perovskite CaTiO3 with 2 Ca replaced by Nd and 2 Ti by Al in a supercell of 8 formula units (one quasi-random cell, stress-free) was studied in r2SCAN+rVV10 (remark: not checked against measurements; the perovskite cell's tilts and polarity may come from its cation order), where its ΔE vs. 0.75 CaTiO3 (perovskite) + 0.25 NdAlO3 (perovskite) equals 49.0 meV per formula unit.